Calculated properties

* rhombohedral CsSbI₆ (space group R-3m): PBEsol+D3(BJ) calculated E_g 0.0 eV
* Na3LiSe2 (space group P-4m2): HSE06 calculated E_g 3.2 eV
* tetragonal In₂SeCl₄ (space group I4/mmm): PBEsol calculated E_g 1.2 eV
* HfZrO4 (space group I-4m2), at 7.5 GPa: PBEsol calculated E_g 4.1 eV
* tetragonal InSc₂Hf (space group P4/mmm): HSE06 calculated E_g 0.0 eV
* rhombohedral SnB₂TiSe₆ (space group R-3): PBEsol+DMFT calculated E_g 0.4 eV
* rhombohedral aluminum monotelluride (space group R3m), at 3 GPa: B3LYP calculated E_g 1.7 eV
* LaGa2Si2 (space group P-3m1): HSE06 calculated E_g 0.0 eV